Q: What does LDA give for trigonal HfSSe (space group No. 156)?
A: The modulus of rigidity (Hill average) is 32.19 GPa, the Young's modulus E in the Hill approximation is 78.09 GPa, the second-order elastic constant C11 is 143.3 GPa, the second-order elastic constant C12 is 29.61 GPa and the second-order elastic constant C13 is 12.86 GPa.